Computed values

[r2SCAN] ZrTiIr4Zn2 (P4/mmm): net spin moment = 0.00 μ_B/atom
[vdW-DF-cx] Sb4AsTe4 (P-3m1): net spin moment = 0.00 μ_B/atom
[r2SCAN+rVV10] Zn2InPS2 (Cmc21): net spin moment = 0.00 μ_B/atom
[r2SCAN+rVV10] α-Ba2ZrF8: net spin moment = 0.00 μ_B/atom